Computed values

Within r2SCAN shifted to the HSE06 gap with spin–orbit coupling, PbGa₂Br₈ (lead gallium bromide) [C2/m] is found to have a photon energy at which the direct absorption coefficient reaches 1 μm⁻¹ of 3.99 eV, a calculated E_onset − E_g of 0.22 eV, a photon energy at which the direct absorption coefficient reaches 10 μm⁻¹ of 4.02 eV, a direct-transition absorption coefficient α(589 nm) of 0.00 per μm and a limiting efficiency of a 0.5-micrometre-thick solar cell based on the direct absorption spectrum of 0.0 %.
Ca₂InO₃F [P4/nmm] was studied in r2SCAN with spin–orbit coupling, where its spin-orbit-induced spin splitting in the valence band equals 0.00 meV, its coefficient α of the SOC-induced valence-band spin splitting equals 0.00 eV Å, its CB spin splitting equals 0.00 meV and its k-linear conduction-band spin-splitting coefficient equals 0.00 eV Å.
Within r2SCAN+rVV10, PdSb₄ (palladium antimonide) [P2₁/c] is found to have a volume-normalised absorption cross-section of a small spherical particle in water over 400–700 nm of 12 μm²/μm³ and a volume-normalised absorption cross-section of a small spherical particle in water over 700–1350 nm of 4.6 μm²/μm³.
Within r2SCAN+rVV10, KAg₃Te₂ (potassium silver telluride) [C2/m] (remark: elastically unstable) is found to have a stiffness matrix element C46 of 8.7 GPa.
Within r2SCAN with spin–orbit coupling, Cs₂RbTl₃Cl₆ (cesium rubidium thallium chloride) [C2/m] is found to have a r2SCAN E_g w/ SOC of 3.66 eV.
TlAg₃Br₂Cl₆ [C2/m] was studied in r2SCAN+rVV10, where its normalized first moment of the occupied Br 4p projected density of states about E_F equals -2.27 eV, its number of electrons in occupied 3p states per Cl atom equals 5.4 and its normalized first moment of the occupied Cl 3p projected density of states about E_F equals -2.64 eV.
Within DFT (r2SCAN), Cs2KCrH6 [Fm-3m] is found to have an atomic volume of 17.8 Å3/atom.
Within DFT (r2SCAN), the Ti-Co-Zn-Al compound TiCoZnAl [F4̄3m] is found to have a NN Co–Al separation of 2.58 Å, a NN Ti–Co separation of 2.58 Å and a NN Ti–Zn separation of 2.58 Å.
La3CoGa10 [Pmmm] was studied in DFT (r2SCAN), where its density of states at the Fermi level equals 0.33 per eV per atom.
Tin-119 Mössbauer spectra of Ni-Ir-Cu-Sn compound NiIrCuSn [F4̄3m] was studied in DFT (r2SCAN), where its δ_IS (Sn, rel. to CaSnO₃ or SnO₂) equals 1.18 mm/s and its Mössbauer quadrupole splitting of tin equals 0.00 mm/s.
FePd8Al2 [Immm] was studied in DFT (r2SCAN), where its NN Pd–Al separation equals 2.56 Å and its NN Fe–Pd separation equals 2.63 Å.
Eu2Ir2O7 [Fd-3m] was studied in DFT (r2SCAN), where its interband imaginary permittivity ε″ at 3 eV equals 0.99 and its interband imaginary permittivity ε″ at 5 eV equals 3.2.
Within r2SCAN with spin–orbit coupling, Mn₃CrSe₈ (manganese chromium selenide) [R3̄m] is found to have a magneto-crystalline anisotropy energy density K_MCA of 0.42 MJ/m³, a MCA energy of 0.17 meV per magnetic atom, a magnetic anisotropy field H_K of 2.1 T, a magnetic hardness parameter of 1.43, a theoretical maximum energy product of 52 kJ/m³ and a magnetization due to electron spin of 0.51 T.
Within r2SCAN+rVV10, Ba₄AuSe₃ (barium gold selenide) [Pmmm] is found to have a total spin moment (SOC included) of 0.26 μB per formula unit.
the Ir-Cu compound Ir₃Cu [R3̄m] was studied in DFT (r2SCAN), where its number of electrons in occupied 5d states per Ir atom equals 7.9, its normalized first moment of the occupied Ir 5d projected density of states about E_F equals -3.83 eV, its number of electrons in occupied 3d states per Cu atom equals 9.7 and its normalized first moment of the occupied Cu 3d projected density of states about E_F equals -2.93 eV.
CrSbO₄ [Cmmm] was studied in r2SCAN+U, where its Weiss temperature θ_W equals -12 K.